Simulation summary

Calculations on a neutral Pb vacancy in PbGe in F-43m (32-atom cell, Ge-rich) with PET-MAD-S 1.6 (machine-learned potential) yield a defect formation energy of 2.88 eV. With DFT-PBE, we obtain for a neutral Al-on-Cu antisite in CoCuAl2 in P4/mmm (32-atom cell, from the pure elements) a defect formation energy of 0.92 eV. Calculations on Mn_{Te} (q = 0) in Mn3SeTe2 in P-3m1 (24-atom cell, from the pure elements) with SevenNet-l3i5 (machine-learned potential) yield a defect formation energy of 3.08 eV. With DFT-PBEsol, we obtain for a neutral C vacancy (site 1 of 5) in SiC in P3m1 (40-atom cell, Si-rich) a defect formation energy of 3.49 eV.